Compound, Symmetry, System, Functional, Quadrupole coupling eQVzz/h of ⁶⁷Zn [MHz], Net spin on the atom (in its Voronoi cell) [electrons]
monoclinic IGZO (InGaZnO₄), "P2/m, #10", "silver dopant on a gallium site, Ga and Zn ordered in rows, charge -1, spin 1/2, about Cs symmetry, nucleus: Zn with 5 O at 2.00 to 2.13 Å, 3.12 Å from the atom with the most spin, mean of 2 alike", PBEsol on HSE06 geometries, -10.7, 0.000